Simulation summary

Mg8CoNiO10 [P1]; PBE+U; formation energy: -2.63 eV/atom